Calculated properties

Crystal  System  Functional  Remark  Result
Th diffusion along the Σ5 (310)[001] symmetric tilt grain boundary in fcc Ir  -  r2SCAN  this method missed its lab check  migration barrier of the pair of substitutional Th and a vacancy on Ir sites (along [001]) 3.39 eV; migration barrier of the pair of substitutional Th and a vacancy on Ir sites (along [1-30]) 3.10 eV; migration barrier of the Th interstitial or interstitialcy (along [001]) 3.32 eV; migration barrier of the Th interstitial or interstitialcy (along [1-30]) 3.59 eV
Th diffusion along the coherent interface of Ir(111) with Ru(0001)  coincidence lattice with 1:1 surface cells, θ = 0°, ε(Ru) = 0.5%, 0.5%  PBEsol  the same calculation in r2SCAN missed its lab check; an idealized interface  migration barrier of the pair of substitutional Th and a vacancy on Ir sites (along [-101]) 2.73 eV; migration barrier of the pair of substitutional Th and a vacancy on Ir sites (along [1-21]) 2.73 eV